Simulation summary

| Crystal | Space group | Functional | Remark | Result |
|---|---|---|---|---|
| C₁₃H₁₃OP | Pc, #7 | r2SCAN+rVV10 | - | electron density of states mass 4.7 m_e; effective density of conduction states at 300 K 2.6e+20 per cm³; distance to the next conduction band 0.00 eV; hole mass 8.2 m_e; hole density of states mass 9.2 m_e; effective density of valence states at 300 K 7e+20 per cm³ |
| Ca1 Cl6 Hf1 | P3̄1c, #163 | r2SCAN+rVV10 | - | bulk over shear modulus 2.11; longitudinal sound speed 2.67 km/s; transverse sound speed 1.44 km/s; mean sound speed 1.61 km/s; Debye temperature 158 K; minimum lattice thermal conductivity 0.33 W/(m K) |
| Pr5GeSi2 | I4/mcm | r²SCAN | - | volume 28 Å³/atom |
| Ba2 O5 Ti2 | P4/mmm, #123 | HSE | - | calculated band gap 0.0 eV |
| BaMg10Ag2 | Fmmm | r²SCAN | - | plasma frequency 4.45 eV; rms Fermi velocity 5.80 ×10⁵ m/s; resistivity times mean free path 16.0 ×10⁻¹⁶ Ω m²; lowest plasma frequency 4.02 eV; highest plasma frequency 4.85 eV; resistivity times mean free path along best axis 14.6 ×10⁻¹⁶ Ω m² |
| Se3 Te1 Y4 | P6₃/mmc, #194 | r2SCAN+rVV10 | metallic, and in good metals electrons carry most of the heat | bulk over shear modulus 2.19; longitudinal sound speed 4.67 km/s; transverse sound speed 2.49 km/s; mean sound speed 2.78 km/s; Debye temperature 283 K; minimum lattice thermal conductivity 0.63 W/(m K) |
| Cr1 O10 Si4 | P1̄, #2 | r2SCAN+U | - | elastic constant (C24) 10.8 GPa; elastic constant (C25) -5.7 GPa; elastic constant (C26) -14.4 GPa; elastic constant (C34) -2.5 GPa; elastic constant (C35) 1.1 GPa; elastic constant (C36) -2.1 GPa |
| Np2 O5 S2 Ti2 | I4/mmm, #139 | r²SCAN | - | electrons per atom (filled shells, O 2p) 4.8; band centre from the valence band top (filled shells, O 2p) -5.35 eV; electrons per atom (filled shells, S 3p) 4.5; band centre from the valence band top (filled shells, S 3p) -3.25 eV |